Simulation summary

formula & space group & system & functional & remark & result \\
\hline
C40 vanadium disilicide & P6222, No. 180 & - & PBEsol & not checked against measurements & a-axis Drude plasma energy squared 6.27 eV²; squared Drude plasma frequency (ħω_p)² along c 12.0 eV² \\
niobium tin carbide MAX phase & - & - & RPBE & not checked against measurements & a-axis Drude plasma energy squared 34.9 eV²; squared Drude plasma frequency (ħω_p)² along c 16.9 eV² \\
osmium monosilicide (OsSi) & Pm-3m, No. 221 & - & r²SCAN + SOC & not checked against measurements & square of the Drude plasma energy, (ħω_p)² 22.8 eV² \\
Cu3Sn & P63/mmc, No. 194 & - & r2SCAN & not checked against measurements & a-axis Drude plasma energy squared 54.2 eV²; squared Drude plasma frequency (ħω_p)² along c 54.3 eV² \\
nickel monoboride (NiB) & Cmcm, No. 63 & - & r2SCAN & not checked against measurements & a-axis Drude plasma energy squared 18.7 eV²; squared Drude plasma frequency (ħω_p)² along b 27.0 eV²; squared Drude plasma frequency (ħω_p)² along c 32.4 eV² \\
face-centered cubic iridium & - & - & PBEsol & not checked against measurements & square of the Drude plasma energy, (ħω_p)² 115 eV² \\
Ag2ScAl & Fm-3m, No. 225 & - & PBEsol & not checked against measurements & square of the Drude plasma energy, (ħω_p)² 23.6 eV² \\
L12 ZrRh3 & - & - & r²SCAN + SOC & not checked against measurements & square of the Drude plasma energy, (ħω_p)² 37.0 eV² \\
LaOs2Si2 & I4/mmm, No. 139 & - & PBEsol & not checked against measurements & a-axis Drude plasma energy squared 13.0 eV²; squared Drude plasma frequency (ħω_p)² along c 31.4 eV² \\
ScCu2Si2 & I4/mmm, No. 139 & - & r2SCAN & not checked against measurements & a-axis Drude plasma energy squared 22.1 eV²; squared Drude plasma frequency (ħω_p)² along c 17.6 eV² \\
SrCu2Ga & R-3m, No. 166 & - & RPBE & not checked against measurements & a-axis Drude plasma energy squared 44.9 eV²; squared Drude plasma frequency (ħω_p)² along c 8.28 eV² \\
TiRe & Pm-3m, No. 221 & - & RPBE & not checked against measurements & square of the Drude plasma energy, (ħω_p)² 55.8 eV² \\
LiPd2Sn & Fm-3m & - & RPBE & not checked against measurements; the lattice has imaginary phonons at 295 K in one or more functionals & square of the Drude plasma energy, (ħω_p)² 50.5 eV² \\
metallic lithium (Li) & Im-3m, No. 229 & - & r2SCAN & not checked against measurements & square of the Drude plasma energy, (ħω_p)² 48.4 eV² \\
LiIrAl2 & Fm-3m, No. 225 & - & r2SCAN & not checked against measurements & square of the Drude plasma energy, (ħω_p)² 52.6 eV² \\
CaPt5 & P6/mmm, No. 191 & - & PBEsol & not checked against measurements & a-axis Drude plasma energy squared 21.9 eV²; squared Drude plasma frequency (ħω_p)² along c 33.0 eV² \\
YPd2Si2 & I4/mmm, No. 139 & - & PBEsol & not checked against measurements & a-axis Drude plasma energy squared 21.3 eV²; squared Drude plasma frequency (ħω_p)² along c 45.9 eV² \\
Heusler Ni2HfAl & Fm-3m, No. 225 & - & r²SCAN + SOC & not checked against measurements & square of the Drude plasma energy, (ħω_p)² 21.4 eV² \\
TiAl3-type HfGa3 & - & - & r2SCAN & not checked against measurements & a-axis Drude plasma energy squared 32.8 eV²; squared Drude plasma frequency (ħω_p)² along c 26.8 eV² \\
CsCl-type ScAg & - & - & r2SCAN & not checked against measurements & square of the Drude plasma energy, (ħω_p)² 29.0 eV² \\
MgCu4In & F-43m, No. 216 & - & RPBE & not checked against measurements & square of the Drude plasma energy, (ħω_p)² 45.8 eV² \\
W2CoB2 & Immm, No. 71 & - & r2SCAN & not checked against measurements & a-axis Drude plasma energy squared 19.2 eV²; squared Drude plasma frequency (ħω_p)² along b 26.7 eV²; squared Drude plasma frequency (ħω_p)² along c 14.3 eV² \\
D022 niobium trialuminide & - & D0_22 structure & RPBE & not checked against measurements & a-axis Drude plasma energy squared 2.41 eV²; squared Drude plasma frequency (ħω_p)² along c 3.00 eV² \\
L12 lanthanum tristannide & - & - & PBEsol & not checked against measurements; the lattice has imaginary phonons at 295 K in one or more functionals & square of the Drude plasma energy, (ħω_p)² 50.2 eV² \\
Al2Ti & Cmmm, No. 65 & with b the longer of the a and b axes & RPBE & not checked against measurements & a-axis Drude plasma energy squared 14.3 eV²; squared Drude plasma frequency (ħω_p)² along b 10.3 eV²; squared Drude plasma frequency (ħω_p)² along c 8.22 eV² \\
Mg2Ni3P & R-3m, No. 166 & - & r2SCAN & not checked against measurements & a-axis Drude plasma energy squared 13.5 eV²; squared Drude plasma frequency (ħω_p)² along c 49.5 eV² \\
rocksalt tin monophosphide & - & - & PBEsol & not checked against measurements & square of the Drude plasma energy, (ħω_p)² 79.2 eV² \\
Ti2AlC MAX phase & P63/mmc, No. 194 & - & r2SCAN & not checked against measurements & a-axis Drude plasma energy squared 21.2 eV²; squared Drude plasma frequency (ħω_p)² along c 4.72 eV² \\
LiRhGa2 & Fm-3m & - & RPBE & not checked against measurements & square of the Drude plasma energy, (ħω_p)² 50.6 eV² \\
Ni5Ga3 & Cmmm, No. 65 & with b the longer of the a and b axes & r2SCAN & not checked against measurements & a-axis Drude plasma energy squared 20.4 eV²; squared Drude plasma frequency (ħω_p)² along b 13.6 eV²; squared Drude plasma frequency (ħω_p)² along c 15.8 eV² \\
L12 HfRh3 & - & - & r2SCAN & not checked against measurements & square of the Drude plasma energy, (ħω_p)² 37.9 eV² \\
D019 MoIr3 & - & - & RPBE & not checked against measurements & a-axis Drude plasma energy squared 27.5 eV²; squared Drude plasma frequency (ħω_p)² along c 29.0 eV² \\